Calculated properties

Compound	Space group	Method	ε″ (interband, 0.5 eV)	ε″ (interband, 0.75 eV)	ε″ (interband, 1 eV)	ε″ (interband, 1.25 eV)	ε″ (interband, 1.5 eV)	ε″ (interband, 2 eV)
HfV₄W intermetallic	#216	r2SCAN	53	49	40	34	37	41
Zr5Ru6Sn	Immm	r2SCAN	28	29	33	31	30	23